Computed values

| crystal | space group | system | theory | remark | result | lab value |
|---|---|---|---|---|---|---|
| orthorhombic scandium(III) selenide (Sc2Se3) | Fddd | - | HLE17 | - | calculated largest energy gap near the Fermi level 1.082 eV; calculated E_gap (HOMO-LUMO) 1.082 eV | band gap 2.13 eV |
| hexagonal La3MnAlS7 | P63 | substitutional lutetium impurity at the lanthanum site, site fraction 1/6 | DFT-HSE06 | not the ground state | calculated largest energy gap near the Fermi level 2.681 eV; calculated E_gap (HOMO-LUMO) 2.681 eV; total magnetization of the cell 10 Bohr magnetons; largest atomic spin magnetic moment 4.487 Bohr magnetons | - |